First-principles data

With r²SCAN, we obtain for Au$_2$Cu$_2$Ga in C2/c a C11 of 173 GPa, a C12 of 123 GPa, a C13 of 118 GPa, a C22 of 180 GPa, a C23 of 124 GPa and a C33 of 199 GPa.

Calculations on CsPS$_5$V in P-1 with r2SCAN+rVV10 yield a C44 of 5.7 GPa, a C55 of 8.8 GPa, a C66 of 2.1 GPa, a C14 of -0.6 GPa, a C15 of 1.9 GPa and a C16 of -0.4 GPa.

Calculations on Br$_{12}$Sn$_3$Tl$_5$ in P-62m with r2SCAN+rVV10 yield a C11 of 27.1 GPa, a C12 of 15.3 GPa, a C13 of 15.9 GPa, a C33 of 30.2 GPa and a C44 of 5.6 GPa.

With r²SCAN, we obtain for Ge$_2$Sb$_2$Sc$_5$ in Cmce a C11 of 162 GPa, a C12 of 46.4 GPa, a C13 of 42.4 GPa, a C22 of 149 GPa, a C23 of 29.6 GPa and a C33 of 149 GPa.

Calculations on F$_3$NaZn in Pnma with r²SCAN yield a C11 of 143 GPa, a C12 of 54.1 GPa, a C13 of 63.3 GPa, a C22 of 130 GPa, a C23 of 48.0 GPa and a C33 of 113 GPa.

Calculations on AgMn$_4$Se$_8$Zn in F-43m with r²SCAN yield a C11 of 79.1 GPa, a C12 of 60.5 GPa and a C44 of 28.5 GPa.

Calculations on Hf$_2$Ni$_2$Sn in P4$_2$/mnm with r²SCAN yield a C11 of 247 GPa, a C12 of 114 GPa, a C13 of 107 GPa, a C33 of 242 GPa, a C44 of 89.5 GPa and a C66 of 77.2 GPa.

With r²SCAN, we obtain for Cu2MgSe2 in Pnnm a C11 of 122 GPa, a C12 of 48.1 GPa, a C13 of 41.2 GPa, a C22 of 150 GPa, a C23 of 69.8 GPa and a C33 of 115 GPa.